Simulation summary

| compound | symmetry | case | method | result |
|---|---|---|---|---|
| 4H-silicon carbide | P6₃mc, No. 186 | uniaxially strained by +1.6% along [11̄00] | PW91 | elastic strain energy 3.742 meV/atom; uniaxial stress (+ tensile, − compressive) 7.263 GPa |
| AlGaIn₂N₄ | Pc, No. 7 | (001) in-plane biaxial strain of -0.8% | DFT-PBEsol | elastic strain energy 2.115 meV/atom; mean in-plane normal stress in the tension-positive convention -2.930 GPa |